Compound, Space group, Case, Method, Remark, "b(⁹¹Zr) (axial hf coupling, A∥ = a + 2b) [MHz]"
HfZrO₄ (HZO), #7, "substitutional Y on the Zr site (Y_Zr), polar orthorhombic phase, Hf and Zr in alternate (001) planes, charge +1, spin 1, about C1 symmetry, nucleus: Zr with 7 O at 2.08 to 2.19 Å, 2.13 Å from the atom with the most spin", r2SCAN on HSE06 geometries, "a lower, rearranged state exists; the isotropic part lacks core polarization; in a test radical the isotropic part was over 25% off the all-electron value", -0.34
monoclinic zirconia, -, "complex of substitutional F on the O site and substitutional Cl on the O site (F_O–Cl_O), charge -1, spin 1/2, on the O site with 3 Zr at a mean 2.09 Å and the O site with 3 Zr at a mean 2.09 Å, about C1 symmetry, nucleus: Zr with 7 O at 2.06 to 2.26 Å, 3.19 Å from the atom with the most spin", HSE, "hardly checked against measurements for such a metal; this charge is never the stable one; the orbital term is left out, and may be large; the isotropic part lacks core polarization", -5.84